When Mn4Fe2Sb3 (P-4m2) is calculated with r2SCAN meta-GGA, the magnetic moment is 0.00 μB per atom.
We ran r2SCAN meta-GGA on monoclinic W2Zr4C3P3 (C2/c) and found that its mean Bader basin volume (Zr) is 12.1 Å³, its mean Bader basin volume (W) is 13.8 Å³, its mean Bader basin volume (C) is 12.7 Å³ and its mean Bader basin volume (P) is 19.9 Å³.
When monoclinic CuKF6 (C2/m) is calculated with r2SCAN meta-GGA, the mean Bader basin volume (K) is 20.4 Å³, the mean Bader basin volume (Cu) is 5.8 Å³ and the mean Bader basin volume (F) is 14.5 Å³.
When monoclinic YTlSi2O6 (C2/c) is calculated with r2SCAN meta-GGA, the volume is 13.6 Å³ per atom.
We ran r2SCAN meta-GGA on orthorhombic TiZr3Hf4 (Pmm2) and found that its absorption of a small sphere in water (400 to 700 nm) is 13 μm²/μm³ and its absorption of a small sphere in water (700 to 1350 nm) is 4.1 μm²/μm³.
We ran r2SCAN meta-GGA on hexagonal Rh6HfGe4 (P-6m2) and found that its formation energy is -0.64 eV per atom.
When orthorhombic PtYbH4 (Cmcm) is calculated with r2SCAN meta-GGA, the nearest neighbours (Pt–H) is 1.72 Å and the nearest neighbours (Yb–H) is 2.33 Å.
When monoclinic Cu3(PO4)2·H2O (C2/c) is calculated with r2SCAN meta-GGA, the bulk over shear modulus is 2.31, the longitudinal sound speed is 6.33 km/s, the transverse sound speed is 3.32 km/s, the mean sound speed is 3.71 km/s, the Debye temperature is 510 K and the minimum lattice thermal conductivity is 1.5 W/(m K).